Simulation summary

r2SCAN+rVV10 gives the reaction C6H6N* + H2O → aniline + OH* at a full inhibitor layer of aniline (bound by aniline + OH* → C6H6N* + H2O; 3.6 per nm²) on (0001) surface of wurtzite CoO bearing 5.7 bridging OH groups per square nanometre, representing cobalt native oxide (supercell area of 1.40 nm²) a dTS(H–N) of the bond formed in the reaction of 1.22 angstrom, a dTS(O–Co) of the bond formed in the reaction of 1.96 angstrom, a dTS(O–H) of the bond cleaved in the reaction of 1.27 angstrom, a shorter of the two scissile nitrogen–cobalt bond distances at the transition state of 2.02 angstrom, a nitrogen–cobalt distance in the transition state for the longer of the two such bonds broken in the reaction of 3.43 angstrom and a lower limit of the transition-state imaginary frequency of 503 cm⁻¹.
RPBE gives a single Zr atom adsorbed on the (101̄1) surface (Al/Zr termination) of P6/mmm-structured Zr₄Al₃ (top atoms rearranged into the most stable geometry found in the bulk-terminated surface cell) (remark: not checked against measurements; its lowest form is Zr on Al's site plus Al adatom; uses lower magnetic states in which it wasn't relaxed) an effective formation energy for the stoichiometric composition of the bulk at 300 °C, relative to that bulk of 0.94 eV.
RPBE//r2SCAN+rVV10 predicts that an inhibitor layer of (3-aminopropyl)triethoxysilane (bound by APTES → SiC9H22NO3* + ½ H2) on bare Ru(0001) (1.57 nm² cell) (remark: r2SCAN+rVV10 missed its lab check on layers' densities and losses) has a θ_sat, until sites run out or further molecules gain over 2.0 eV less than the first of 1.3 molecules per nm².
PW6B95-D3(BJ)//ωB97X-D3(BJ) gives the homogeneous gas reaction SiH₂Cl₂ + CH₃ → SiH₂Cl + CH₃Cl (abstraction route) a heat of reaction ΔH at 298 K of 104.3 kJ mol⁻¹.
harmonic transition-state theory on optB88-vdW//rev-vdW-DF2 gives the decomposition of adsorbed Mo(NH₂)(CO)₂ to adsorbed Mo(NH₂)(CO) and CO over the Mo/N-terminated (001) surface of β-Mo₂N (remark: the same calculation in rev-vdW-DF2 missed its lab check on barriers) a log10 of the backward rate constant in site⁻¹ s⁻¹ at 300 °C and unit coverages of 7.8.
DD-PBE0 gives one added water molecule (whole or as two hydroxyls) in amorphous Ga-Zn oxide (Ga:Zn = 2:1) (at a site beside a void where it rests at charge 0 as two hydroxyls, with O bonded to Zn at 1.99 Å, Zn at 2.00 Å, Zn at 2.18 Å, and O bonded to Zn at 2.01 Å, Zn at 2.04 Å, Ga at 2.12 Å) (remark: a learned potential made the glass; not checked against measurements, and a related check on crystals missed; one site in one model) an E_2OH − E_molecule of -1.09 eV.
rev-vdW-DF2//r2SCAN+rVV10 gives the reaction SiH3* → SiH2* + H* (decomposition of an adsorbed fragment; the group's H moves to a surface Si atom that is three or more bonds from its site, and its Si atom bonds to a surface Si atom that is bonded to its site) at the two atoms of one dimer (Si-SiH3 and Si-H) on otherwise adsorbate-free Si(001) 2×1 surface with one Ge atom in the subsurface directly under the adsorption site (surface supercell of 2.36 nm²) (remark: r2SCAN+rVV10 missed its lab check on barriers; a bare dimer is flat rather than buckled in some state; a spin crossing wasn't calculated; a structure isn't fully relaxed) an activation energy barrier (Ea) of 1.04 eV.
LAK predicts that a stack of amorphous Al2O3 between TaN(001) electrodes (interface 2) (remark: one small model of the interface; the same calculation in HSE06 failed its lab check on electron barriers) has a p-type Schottky barrier height (Fermi level to oxide VBM) of 3.87 eV.